Computed values

crystal  space group  case  theory  remark  result
Mo$_3$Bi$_{10}$O$_{24}$  C2  N-for-O substitution (NO), Wyck. 4c, x/a = 0.18, y/b = 0.14, z/c = 0.84  r2SCAN with HSE06 band edges  further charges may be stable  emission FWHM at room temperature for electron capture in charge state 0 0.50 eV
AgK$_2$Sb$_3$O$_9$  Pn-3  vacancy on the O sublattice (VO), 12f site at (0.61, 0.25, 0.25)  r2SCAN with HSE06 band edges  further charges may be stable  number of unpaired electrons per defect of charge +2 0.00; number of unpaired electrons per defect of charge +1 1; number of unpaired electrons per defect of charge 0 0.00
LuNi$_{0.5}$Mn$_{0.5}$O$_3$  Pnma  substitutionally disordered alloy  r2SCAN+U  -  avg. NN spacing (Ni–O) 2.04 Å; avg. NN spacing (Mn–O) 1.92 Å
Al$_2$GaCu$_3$Se$_6$  C2  Cu on the Ga site (CuGa)  r2SCAN with HSE06 band edges  -  number of unpaired electrons per defect of charge 0 2; number of unpaired electrons per defect of charge -1 1; number of unpaired electrons per defect of charge -2 0.00
CdZn2S3  Cc  self-trapped hole  r2SCAN  no self-trapped carrier was found  polaron stabilization energy 0.00 eV
SiS$_2$  P2$_1$/c  O-for-S substitution (OS), 4e Wyckoff site, (x, y, z) = (0.25, 0.14, 0.49)  r2SCAN+rVV10 with HSE06 band edges  -  0–0 transition energy for electron capture starting from charge state +1 3.91 eV; lattice reorganization energy λ (e⁻ capture, initial q = +1) 0.46 eV; mean phonon energy of the q → q − 1 electron-capture transition with q = +1 48 meV; lower bound on the Huang–Rhys factor S for electron capture in charge state +1 9.6; classical barrier height E$_b$ for radiationless electron capture at defect charge +1 6.52 eV; emission peak energy for radiative electron capture in charge state +1 3.45 eV
GaMnBrCl$_4$  C2/m  -  r2SCAN+U+rVV10  -  layer exfoliation energy 10.2 meV/Å^2; energy per atom required to isolate a layer from the bulk 48 meV atom⁻¹; single-layer ionization energy (IE) 7.24 eV; electron affinity of the monolayer 3.45 eV
AlNiLa$_3$S$_7$ (11-20) surface  P6$_3$  outermost layer a half-occupied layer of S, subsurface a half-occupied layer of Ni$_2$Al$_2$S$_2$, a half-occupied layer of S and La  r2SCAN  -  site-projected magnetic moment of the outermost Ni atoms 1.27 μB
GaInCuAgTe$_4$ (001) surface  I-4  outermost layer a half-occupied layer of CuIn, subsurface 2 Te, from the bulk band edges  HSE06  -  ionization energy 5.03 eV
LaRhSi  P213  (110) surface, ending in La over LaRhSi  r2SCAN  -  work function φ 2.64 eV
TiScSbO$_6$ (0001) surface  P-31c  outermost layer a half-occupied layer of Sc, subsurface 3 O  r2SCAN  -  surface energy per unit area 0.98 J/m²
GaMg$_2$AgTe$_4$  I-42m  Mg on the Ga site (MgGa)  r2SCAN+rVV10 with HSE06 band edges  -  number of unpaired electrons per defect of charge 0 1; number of unpaired electrons per defect of charge -1 0.00
stillwellite-type LaSiBO$_5$ (10-10) surface  P3$_1$  outermost layer O, subsurface O, LaSi (out of LaSiO) and O, from the bulk band edges  r2SCAN  -  conduction band minimum below the vacuum level 2.24 eV
GdDyO3  Ia-3  random alloy  HSE06  4f levels left out  theoretical energy band gap 5.30 eV
AlLiCl$_4$ (010) surface  P2$_1$/c  outermost layer Li, subsurface Cl, from the bulk band edges  r2SCAN  -  ionization energy 8.32 eV
Mo$_2$Ti$_2$C$_3$  C2/m  -  r2SCAN  -  volume 11.3 Å³/atom
K2LiInAs2  Cmce  Li vacancy  r2SCAN+rVV10 with HSE06 band edges  -  charge-state transition level (1-/0) referenced to the VBM 0.07 eV; charge-state transition level (1-/0) under the CBM 1.35 eV
CuSr$_2$O$_2$Br  R-3m  Ce-for-Sr substitution (CeSr)  r2SCAN with HSE06 band edges  -  number of unpaired electrons per defect of charge +2 0.00; number of unpaired electrons per defect of charge +1 1; number of unpaired electrons per defect of charge 0 2
Ca$_4$AsPO  I4mm  Co-for-Ca substitution (CoCa), Wyckoff position 4b at (0, 0.5, 0.17)  r2SCAN with HSE06 band edges  further charges may be stable  emission FWHM at room temperature for electron capture in charge state 0 0.41 eV
Ca2CrN3  P-1  neutral Ca vacancy, site 2i at 0.34 0.55 0.3, Ca-rich  r2SCAN  -  unrelaxed E$_{form}$ 5.30 eV; change in total magnetic moment 2 μB
ordered MgSn$_{0.5}$Si$_{0.5}$As$_2$  I-4  Al-for-Si substitution (AlSi)  r2SCAN+rVV10 with HSE06 band edges  -  charge-state transition level (1-/0) referenced to the VBM 0.07 eV; charge-state transition level (1-/0) under the CBM 1.82 eV
MnVSe4  C2/m  -  r2SCAN+rVV10  -  layer exfoliation energy 23.0 meV/Å^2; energy per atom required to isolate a layer from the bulk 82 meV atom⁻¹; monolayer density of states at the Fermi level 0.23 per eV per atom; monolayer work function 5.57 eV; monolayer total magnetic moment 4.18 μB per formula unit
Zn2BeO3  Imm2  N on O's site, site 4d at 0 0.15 0.21  r2SCAN with HSE06 band edges  -  charge-state transition level (1-/0) referenced to the VBM 2.05 eV; charge-state transition level (1-/0) under the CBM 1.52 eV
NbLiCl$_6$  R-3  interstitial H (H$_{\mathrm{i}}$), at the chemical potential limit most favorable to the defect  r2SCAN+rVV10 with HSE06 band edges  further charges may be stable; The perfect crystal gains by a distortion that a defect or a carrier set off in another calculation, so it is probably unstable at 0 K, and these numbers are for the undistorted form  formation energy (E$_F$ = E$_g$/2) 0.06 eV